Y2TiMnGa2B (Cm) by DFT-LDA (remark: doubtful: it includes the strain energy of another functional's geometry) => enthalpy of mixing ΔH_mix from the C2/m end members Y2Mn2Ga2B and Y2Ti2Ga2B 55.57 meV/atom